DFT results

We ran r2SCAN+rVV10 on the reaction SiMe3(NMe2) → SiMe3* + NMe2* (SiMe3(NMe2) = (dimethylamino)trimethylsilane) on a-HfO₂ (F coverage: 6.7 nm⁻²) (A = 1.19 nm² per cell) (remark: one patch of a glass that a learned potential made; the slab has a lower form) and found that its Bader charge of the reacting Hf atom at the transition state is 2.67 e, its Bader charge of the reacting F atom at the transition state is -0.84 e, its Bader charge of the reacting Si atom at the transition state is 2.98 e and its Bader charge of the reacting N atom at the transition state is -1.35 e.
When the reaction O-HfCl3* + iPrOH → O-HfCl2(OiPr)* + HCl (co-reactant's ligand exchange; following O-H* + HfCl4 → O-HfCl3* + HCl; the grafted Hf is bonded to one O and one OH of the surface) on α-cristobalite SiO2(101) with 4.9 single silanols per nm² (1.63 nm² cell) is calculated with r2SCAN+rVV10, the Bader charge of the reacting Hf atom at the transition state is 2.61 e, the Bader charge of the reacting Cl atom at the transition state is -0.69 e, the Bader charge of the reacting O atom at the transition state is -1.21 e and the Bader charge of the reacting H atom at the transition state is 0.58 e.